Simulation summary

amorphous phase of In-Ga-Zn-O with 1:4:1 cation stoichiometry, O atom (bonded to 1 In, 2 Ga and 1 Zn; 2.91 Å from the defect) at interstitial H (charge -1; as H on metal; nearest metals Ga at 1.6 Å, Zn at 2.4 Å, Ga at 2.8 Å, Zn at 2.9 Å and Ga at 3.0 Å)
functional: HSE06 on r2SCAN geometries
remark: such values missed their lab check; a learned potential made the glass; usually not the lowest form at this charge
quadrupole coupling C_Q of ¹⁷O: 3.60 MHz

amorphous In-Ga-Zn oxide (In:Ga:Zn = 2:1:3), O atom (bonded to 1 In, 1 Ga and 2 Zn; 2.77 Å from the defect) at interstitial H (charge -1; as H on metal; nearest metals In at 1.9 Å, In at 2.5 Å, In at 2.5 Å, Zn at 2.5 Å and Ga at 2.7 Å)
functional: DFT-r2SCAN
remark: such values missed their lab check; a learned potential made the glass; usually not the lowest form at this charge
quadrupole coupling C_Q of ¹⁷O: 3.32 MHz
field-gradient asymmetry η: 0.34

amorphous phase of In-Ga-Zn-O with 2:1:2 cation stoichiometry, O atom (bonded to 2 In and 1 Zn at 2.01 to 2.06 Å), defect-free, melt-quenched sample 6
functional: r2SCAN with semicore states
remark: such values missed their lab check; a learned potential made the glass
quadrupole coupling C_Q of ¹⁷O: 3.72 MHz

amorphous oxide of Ga and Zn in the atomic ratio 2:1, O atom (bonded to 2 Ga and 1 Zn; 2.99 Å from the defect) at an O vacancy holding one H (charge +1; as H on metal; the missing O was bonded to 2 Ga and 1 Zn; nearest metals Ga at 1.6 Å, Zn at 1.9 Å, Ga at 2.1 Å, Zn at 3.4 Å and Zn at 3.7 Å)
functional: DFT-r2SCAN
remark: such values missed their lab check; a learned potential made the glass
quadrupole coupling C_Q of ¹⁷O: 5.45 MHz
field-gradient asymmetry η: 0.28

amorphous phase of In-Ga-Zn-O with 1:3:2 cation stoichiometry, O atom (bonded to 3 Ga; 2.86 Å from the defect) at interstitial H (charge +1; as a hydroxyl; nearest metals Ga at 2.4 Å, In at 2.5 Å, In at 2.5 Å, Zn at 2.7 Å and Ga at 2.9 Å)
functional: HSE06 on r2SCAN geometries
remark: such values missed their lab check; a learned potential made the glass
quadrupole coupling C_Q of ¹⁷O: 6.06 MHz

amorphous oxide of In and Zn in the atomic ratio 1:2, O atom (bonded to 1 In and 3 Zn; 2.78 Å from the defect) at an O vacancy holding two H (charge +2; as one H on metal and a hydroxyl; the missing O was bonded to 2 In and 2 Zn; nearest metals In at 2.1 Å, Zn at 2.1 Å, Zn at 2.4 Å, In at 2.8 Å and Zn at 3.0 Å)
functional: DFT-r2SCAN
remark: such values missed their lab check; a learned potential made the glass
quadrupole coupling C_Q of ¹⁷O: -1.32 MHz
field-gradient asymmetry η: 0.40

amorphous In-Ga-Zn oxide (In:Ga:Zn = 2:3:1), O atom (bonded to 2 In, 1 Ga and 1 Zn; 3.33 Å from the defect) at an O vacancy holding one H (charge -1; as H on metal; the missing O was bonded to 1 In and 2 Ga; nearest metals In at 1.8 Å, Ga at 1.8 Å, Ga at 2.4 Å, Zn at 2.8 Å and In at 2.9 Å)
functional: DFT-r2SCAN
remark: such values missed their lab check; a learned potential made the glass; metals trap two of the electrons, and in HSE06 such forms are almost never as stable as charge +1
quadrupole coupling C_Q of ¹⁷O: -2.89 MHz
field-gradient asymmetry η: 0.79

amorphous In-Zn oxide (In:Zn = 5:1), O atom (bonded to 4 In and 1 Zn; 3.34 Å from the defect) at an O vacancy holding two H (charge +2; as one H on metal and a hydroxyl; the missing O was bonded to 2 In and 1 Zn; nearest metals Zn at 1.8 Å, In at 2.2 Å, In at 2.5 Å, In at 3.4 Å and In at 3.4 Å)
functional: DFT-r2SCAN
remark: such values missed their lab check; a learned potential made the glass
quadrupole coupling C_Q of ¹⁷O: -1.69 MHz
field-gradient asymmetry η: 0.43

amorphous phase of In-Ga-Zn-O with 1:3:6 cation stoichiometry, O atom (bonded to 2 Ga and 1 Zn; 3.45 Å from the defect) at an O vacancy (charge +2; the missing O was bonded to 1 In and 3 Zn; nearest metals Zn at 2.2 Å, Zn at 2.2 Å, Zn at 2.3 Å, In at 2.4 Å and Zn at 3.0 Å)
functional: LAK on r2SCAN geometries
remark: such values missed their lab check; a learned potential made the glass; includes a lasting rearrangement of the glass; the sign means little, as η is near 1
quadrupole coupling C_Q of ¹⁷O: 5.01 MHz

amorphous In-Ga-Zn oxide (In:Ga:Zn = 4:1:1), O atom (bonded to 3 In; 2.78 Å from the defect) at interstitial H (charge -1; as a hydroxyl; nearest metals In at 2.6 Å, In at 2.6 Å, In at 2.7 Å, Ga at 3.1 Å and In at 3.1 Å)
functional: HSE06 on r2SCAN geometries
remark: such values missed their lab check; a learned potential made the glass; metals trap two of the electrons, and in HSE06 such forms are almost never as stable as charge +1; includes a lasting rearrangement of the glass
quadrupole coupling C_Q of ¹⁷O: 4.91 MHz

amorphous oxide of In and Ga in the atomic ratio 1:5, O atom (bonded to 1 In and 2 Ga at 1.85 to 2.11 Å), defect-free, melt-quenched sample 5
functional: r2SCAN with semicore states
remark: such values missed their lab check; a learned potential made the glass
quadrupole coupling C_Q of ¹⁷O: 4.88 MHz

amorphous phase of In-Ga-Zn-O with 3:1:1 cation stoichiometry, O atom (bonded to 3 In and 1 Ga; 3.71 Å from the defect) at interstitial H (charge +1; as a hydroxyl; nearest metals In at 2.4 Å, Zn at 2.6 Å, In at 2.6 Å, In at 2.9 Å and Ga at 3.0 Å)
functional: HSE06 on r2SCAN geometries
remark: such values missed their lab check; a learned potential made the glass
quadrupole coupling C_Q of ¹⁷O: 0.98 MHz